Measurements on ZrH2 (I4/mmm) find a cohesive energy of 4.19 eV per atom. Measurements on ZrH2 (fct, I4/mmm) find a density of 5.61 g/cm³. Calculations on δ-zirconium dihydride [No. 225] with r2SCAN meta-GGA yield a D_calc of 5.61 g/cc, a decomposition energy ΔEd (compound minus competing phases) of 10 meV/atom, an atomization energy per atom of 4.08 eV atom⁻¹ and a total density of states (TDOS) at EF of 0.52 per eV per atom.
Calculations on orthorhombic KAuTe [No. 51] (temperature: 600, doping: 20) with a relaxation time of 10 fs in r2SCAN with spin-orbit coupling yield a doping-optimized n-type power factor at 600 K for a 10 fs scattering time of 12.7 μW/(cm K²) and a maximum p-type power factor at 600 K (τ = 10 fs) of 35.9 μW/(cm K²).